{"formula": "(001) face of bare monoclinic ZrO2", "case": "ordered monolayer of the sulfonic acid C6H6O3S (R-SO3H → RSO3* + H*, R = phenyl, H* on a surface anion), molecules packed at 2.48 per nm², 2 to a cell", "xc": "rev-vdW-DF2", "remark": "this kind of calculation missed its lab check; such tilts were far too large; includes a rearrangement of the surface", "mean θ_tilt (tail axis to surface normal) [degrees]": 53.5}
{"formula": "α-quartz silicon dioxide", "case": "O-site C adjacent to Si-site Mg, most stable geometry for each charge state", "xc": "HSE06", "remark": "the supercell may bias an open shell's anisotropy; depends on the cell's size; not checked against measurements", "lowest principal value of the force dipole tensor at defect charge q = -1, Fermi level at the top of the valence band (positive when it dilates the crystal) [eV]": -17.0, "intermediate principal component of the defect elastic dipole in charge state -1, Fermi energy at the valence-band maximum, positive for a defect that expands the host [eV]": 2.2, "highest principal component of the elastic dipole tensor, P_max (charge state -1, Fermi level at the valence band maximum, positive for expansion of the host) [eV]": 15.4}
{"formula": "hexagonal lanthanum(III) oxide", "sg": "P-3m1", "case": "La-site vanadium, M_tot = 2 μ_B at q = 0, M_tot = 3 μ_B at q = -1", "xc": "HISS", "remark": "one vibration describes it poorly; the host also self-traps holes; such values missed their lab check", "emission FWHM at 0 K for hole capture in charge state -1 [eV]": 0.42}
{"formula": "amorphous multicomponent oxide with In, Ga and Zn cations in a mole ratio of 3:1:2", "case": "Zn atom (bonded to 4 O; 3.25 Å from the defect) at an O vacancy (charge 0; the missing O was bonded to 3 In and 1 Ga; nearest metals In at 1.9 Å, In at 2.1 Å, In at 2.3 Å, Ga at 2.9 Å and Zn at 3.3 Å)", "xc": "HSE06 on r²SCAN geometries", "remark": "such values missed their lab check; a learned potential made the glass", "⁶⁷Zn quadrupolar coupling constant C_Q [MHz]": 8.9}
{"formula": "β-ZrF4(100) with one added ZrF4 unit", "case": "reaction Zr(CH3COO)2* + 2 F* → ZrF2(CH3COO)2(g) at the added Zr atom (originally bonded to 6 F), cell area 1.54 nm²", "xc": "ωB97M-V//r²SCAN+rVV10", "remark": "not checked against measurements", "etch product desorption energy [eV]": 3.22}
{"formula": "hydroxylated (0001) surface of α-Al2O3 at a bridging OH coverage of 15.3 nm⁻²", "case": "band of the O-H stretch of weakly hydrogen-bonded OH bonded to two Al (the lower in wavenumber of 2 such; one mode per cell) at the reacting site after the step O-SiMe3* + Al2Me6 → O-Al2Me5* + SiMe4 (earlier: SiMe3(NMe2) binds at O-H and loses NMe2 as HNMe2), simulation cell of 1.4 nm²", "xc": "r²SCAN+rVV10", "remark": "the product may have lower forms", "bond length averaged over the stretching bonds [Å]": 0.961, "Cartesian interatomic force constant along the bond [eV/Å²]": 49.1, "H-bond length d(H···C) [Å]": 2.46}
{"formula": "Al2O3-covered, gallium-terminated GaAs(001)", "case": "O atom (bonded to 1 Al at 1.76 Å, 1 Ga at 1.85 Å and 1 Mg at 1.99 Å; bonded to the added Mg; 0.5 Å into the amorphous Al2O3 from the interface) at a Ga dangling bond (backed by two As and one O) with Mg in place of the Ga (charge 0; at the interface) in a stack", "xc": "r²SCAN ΔSCF on HSE06 geometries", "remark": "atoms' shifts narrowly missed their lab check; one small model of the interface; includes a wider rearrangement of the stack; atoms move off their sites; the defect has rebonded away from its first site", "O 1s CLS vs. mean BE inside defect-free a-Al2O3 [eV]": -1.74}
{"formula": "O vacancy with added H near the interface of Al2O3 on In0.5Ga0.5As(001) terminated by As", "case": "interface 1 (upper In0.5Ga0.5As(001), As-terminated, against Al2O3) + 1.8 Å into a-Al2O3", "xc": "HSE06", "remark": "one site in one model; one charge is only metastable; the glass itself may hold the carrier; this method missed its lab check", "Fermi level position above the In0.5Ga0.5As VBM where the stable charge state changes between +1 and 0 [eV]": 0.66, "Fermi level position above the In0.5Ga0.5As VBM where the stable charge state changes between +1 and -1 [eV]": 0.53}
{"formula": "the reaction CH3CHCHN(CH3)CH3* → N(CH3)2* + CH3CHCH* on Ni/Si-terminated NiSi(010) (axes b < a < c)", "xc": "optB88-vdW//rev-vdW-DF2", "remark": "the same calculation in rev-vdW-DF2 missed its lab check", "reaction barrier measured from the adsorbed reactant [eV]": 0.72, "transition-state level on the energy profile, with the gas-phase reactant as zero [eV]": -1.25}
{"formula": "amorphous GaZnO_x (Ga/Zn = 1/5)", "case": "Ga atom (with a share of the trapped electrons; neighbours O at 1.88, 1.88 and 1.95 Å; nearest metal Ga at 2.50 Å; 1.79 Å from the defect) at an O vacancy with one H 2.3 Å away (charge -1; as H on metal; the missing O was bonded to 2 Ga and 1 Zn; the metals nearest to the vacant site are Ga at 1.6 Å, Ga at 1.8 Å, Zn at 2.5 Å, Zn at 2.9 Å and Zn at 3.3 Å)", "xc": "LAK on r²SCAN geometries", "remark": "such values missed their lab check; a learned potential made the glass; metals trap two of the electrons, and in HSE06 such forms are almost never as stable as charge +1", "⁷¹Ga quadrupole coupling C_Q (eQV_zz/h) [MHz]": -18.5, "EFG asymmetry parameter η": 0.30}
{"formula": "Ti2N", "sg": "P42/mnm", "case": "anti-rutile-type structure, in tension along [100], other stresses relaxed", "xc": "r2SCAN", "Ti-N bond length (most elongated bond of this type) under a tensile strain of 12.5% [Å]": 2.236, "Ti-N bond length (most elongated bond of this type) under a tensile strain of 15% [Å]": 2.284, "Ti-N bond length (most elongated bond of this type) under a tensile strain of 17.5% [Å]": 2.336, "Ti-N bond length (most elongated bond of this type) under a tensile strain of 20% [Å]": 2.395, "Ti-N bond length (most elongated bond of this type) under a tensile strain of 22.5% [Å]": 2.455, "Ti-N bond length (most elongated bond of this type) under a tensile strain of 25% [Å]": 2.512}
{"formula": "α-quartz germanium oxide", "sg": "P3121", "case": "O-site F adjacent to Ge-site Hf, charge state +1", "xc": "r2SCAN", "Bader effective charge of an individual O atom at a distance of 4.8 Å from the defect center [e]": -1.24, "Bader effective charge of an individual O atom at a distance of 6.1 Å from the defect center [e]": -1.24}
{"formula": "bare (-111) surface of monoclinic HfO2", "case": "reaction AlMe2(OiPr) → AlMe(OiPr)* + Me* (dissociative adsorption), simulation cell of area 1.31 nm²", "xc": "r²SCAN+rVV10", "remark": "this method missed its lab check on barriers; a lower path may exist", "barrier height ΔE‡ referenced to the adsorbed reactant state [eV]": 0.61, "E(TS) − E(separated reactants) [eV]": -2.89, "activation energy of the backward reaction [eV]": 0.29}
{"formula": "HfB2", "sg": "P6/mmm", "case": "Pt on B's site, rich limits set by the pure elements or spontaneous vacancies, ignoring other compounds", "xc": "optB86b-vdW on r²SCAN geometries", "remark": "not checked against measurements; may not be converged with the cell's size", "dissolution energy of Pt from bulk Pt (Hf-rich) [eV]": 2.47, "dissolution energy of Pt from bulk Pt (B-rich) [eV]": 4.03}
{"formula": "GaAs(110) slab, initially bare, with H surface coverage of 3.0 atoms per square nanometre", "case": "cell area 1.35 nm²", "xc": "r²SCAN+rVV10", "mean net atomic charge (Bader) before modification, surface As that gains 1 added H neighbours [e]": -0.63, "⟨q_Bader⟩ after modification, surface As coordinated by 1 added H [e]": -0.31, "initial mean bond distance to back-bonded Ga neighbors, intact bonds, for surface As that takes up 1 added H [Å]": 2.435, "mean As–Ga back-bond length after modification, intact back bonds of surface As bonded to 1 added H [Å]": 2.462}
{"formula": "rutile stannic oxide", "case": "Sn-site Mn, 1×10^20 uncharged defects per cm³, each with 3 unpaired electrons, mean over directions", "xc": "PBEsol (partly with r²SCAN force constants) + T-matrix and Boltzmann transport", "remark": "the same calculation in r2SCAN missed its lab check; leaves out scattering by the defect's spin or reorientation", "lattice thermal conductivity at 300 K with defect scattering from the mass difference only [W/m·K]": 34.9, "phonon thermal conductivity at 300 K with defect-induced force-constant changes but no mass difference [W/m·K]": 34.9}